Computed values

Compound; Symmetry; System; Functional; Remark; Result
F6 Ni1 Sr1; R-3m; -; r²SCAN+rVV10; -; formation energy -2.79 eV per atom
S1 Se3 Sn1 Zr1; Pm; -; r2SCAN; -; mean electron effective mass 0.80 electron masses
Ir1 Rh3; Pm-3m; -; PET-MAD-S 1.6 (machine-learned potential); -; volume 13.8 Å³ per atom
Ba1 Mg1 O7 Te2; Ama2; Na substituting for Ba (NaBa), substitution level 1/4; PBEsol; doubtful; "net spin moment of the cell 0.353 μB; largest spin moment on one atom 0.081 μB"
Ca2 Ga4 Pt1 Zn3; P-4m2; -; N12; doubtful; density of states within about 0.4 eV of the Fermi level 0.396 states/eV per atom
Ag1 Br3 Cl1 Rb2; Amm2; neutral Rb vacancy defect (VRb), 28-atom simulation cell; HSE06; -; density of states within about 0.4 eV of the Fermi level 0.335 states/eV per atom
Ta2VO6; P42/mnm; Si substituting for O (site 1 of 2), 1 in 24; Hartree-Fock; not the ground state; "calculated widest gap near the Fermi level 7.534 eV; calculated gap between filled and empty levels 7.534 eV"
B2 PdIn; -; Na substituting for In (NaIn), substitution level 1/16; SevenNet-l3i5 (machine-learned potential); -; substitution energy 0.03 eV